DFT results

We ran DFT-PBEsol on Pt₂Cu₅Ag [I4/mmm] (remark: doubtful: the cell and its end members may not have kept one structure) and found that its energy of mixing from PtCu3 and PtAg3 in the Pm-3m structure is 44.89 meV/atom.
We ran r2SCAN+D3(BJ)-ATM+SOC on Pt₂Cu₃Ag₃ [Fmmm] (remark: doubtful: the cell and its end members may not have kept one structure) and found that its energy of mixing from PtCu3 and PtAg3 in the Pm-3m structure is 89.92 meV/atom.